Calculated properties

LuSe$_{2}$ in P2$_{1}$/c, #14 | DFT (r2SCAN) (remark: only rough, in a semimetal) | second-largest principal plasma energy ħω_p as a fraction of the largest 0.76
(O2)NbF6 in Immm, (103) surface | r²SCAN+rVV10 | surface energy 0.07 J/m^2
KAsP2O7 in P21/c | hybrid DFT (HSE06) | computed lowest direct bandgap 6.66 eV | computed band gap with SOC 6.65 eV
RbK3Hg4Sb4Te10Se2 in P1 | DFT (r2SCAN) | magnetic moment per atom 0.00 μ_B/atom